First-principles data

When Hf2TaCo2 (Immm) is calculated with r²SCAN (remark: metallic, and in good metals electrons carry most of the heat), the B/G ratio is 3.55, the P-wave velocity VP is 4.27 km s⁻¹, the transverse acoustic velocity is 1.93 km s⁻¹, the average speed of sound is 2.18 km s⁻¹, the Debye temperature TD is 255 K and the theoretical minimum κL is 0.70 W/m·K.